HgZn3Te4 [P3m1] by r2SCAN meta-GGA -> hole effective mass mh* harmonically averaged over directions 0.226 m0